Computed values

r²SCAN+rVV10 gives Cu5As (Cmmm) a density of 8.96 g/cm³, an energy above competing phases of 24 meV/atom, a cohesive energy of 3.93 eV/atom and a states at Fermi level of 0.30 per eV per atom. DFT (r2SCAN) gives BaCa2(AsO4)2 (R-3) a lattice thermal conductivity along a at 300 K by the Boltzmann equation in r2SCAN of 1.85 W/(m K), a lattice thermal conductivity along b at 300 K by the Boltzmann equation in r2SCAN of 1.85 W/(m K), a lattice thermal conductivity along c at 300 K by the Boltzmann equation in r2SCAN of 2.22 W/(m K), a free path beyond which half of the heat is carried at 300 K by the Boltzmann equation in r2SCAN of 6.7 nm, a mean lattice thermal conductivity with one isotope of each element at 300 K by the Boltzmann equation in r2SCAN of 1.98 W/(m K) and a share of the heat-carrying phonons' scattering that is by four-phonon collisions at 300 K by the Boltzmann equation in r2SCAN of 14.2 %. strained cells' levels (r²SCAN, without spin-orbit coupling) gives K2Sn2O3 (I213) (temperature: 900, bands: hse06, carriers: electrons, doping: 19) an electrons' deformation potential of 2.1 eV. r²SCAN+rVV10 predicts that Pt2Ge3 (Pnma) has a net moment of 0.00 μB/atom. r²SCAN, with a whole hole gives CaPtF6 (R-3) (element: F, hole: whole) a first inflection of the F K edge with a whole hole of 684.2 eV, a first peak of the F K edge with a whole hole of 684.6 eV, a cross-section at the first peak of the F K edge with a whole hole of 0.663 Mb and a tallest peak of the F K edge with a whole hole of 684.6 eV. Boltzmann transport at a constant relaxation time (r²SCAN's bands fitted to HSE06's, with spin-orbit coupling) gives BeZnSi2P4 (I-4) (temperature: 600, bands: hse06, doping: 19) a Seebeck coefficient with 10¹⁹ electrons per cm³ at 600 K from the bands alone of -394 μV/K, a conductivity mass with 10¹⁹ electrons per cm³ at 600 K of 0.39 mₑ, a complexity factor with 10¹⁹ electrons per cm³ at 600 K of 4.5, a peak power factor with electrons at 600 K for 10 fs of 33.2 μW/(cm K²), a peak power factor with electrons at 600 K for 10 fs along the best axis of 34.6 μW/(cm K²) and a ratio of the best axis's peak power factor with electrons at 600 K to the worst axis's at that doping of 1.1. r²SCAN, from the optical spectrum gives PrIr3Be2 (P6/mmm) a plasma energy of the free electrons of 5.33 eV. AMSET without the carriers' screening of phonons (r²SCAN's bands fitted to HSE06's, with spin-orbit coupling) gives Cs2MgSnTe4 (I-42m) a mobility of holes at 900 K by AMSET of 3 cm²/(V s), a peak power factor with holes at 900 K by AMSET of 3.5 μW/(cm K²), a Seebeck coefficient with 10¹⁹ holes per cm³ at 900 K by AMSET of 435 μV/K, a peak figure of merit with holes at 900 K for an assumed lattice of 0.27, a mobility of holes at 900 K by AMSET along the second-best axis of 4 cm²/(V s) and a rate at which polar phonons scatter holes in the pure crystal at 900 K of 444.6 per ps. DFT (r2SCAN) gives NdRhCu (011) (Imma) a surface energy of 1.39 J/m2. r²SCAN+rVV10 predicts that Ta2NiSe7 (C2/m) has a shear modulus of 24 GPa and a Young's modulus of 59 GPa. r²SCAN+rVV10 gives BaPdS2 (Cmcm) an energy of formation of -1.45 eV/atom. ensemble Monte Carlo (on r²SCAN's valleys corrected by HSE06) predicts that Mg2HgCdSe4 (I-4) (bands: hse06, direction: fastest, kelvin: 300, field: 100, length: 50) has a mean velocity of electrons over their first 50 nm at 100 kV/cm of 2.47 10⁷ cm/s and an electron mobility along the field by Monte Carlo of 400 cm²/(V s).